1. bare InP(001)(2×4) mixed-dimer surface, neutral B atom on In's site, 2.77 nm² supercell: rev-vdW-DF2//r2SCAN+rVV10 (remark: r2SCAN+rVV10 missed its lab check; includes a rearrangement of the surface) segregation energy from the sixth atomic layer to the second atomic layer (a fourfold site next to one cation) (negative if favourable) -0.29 eV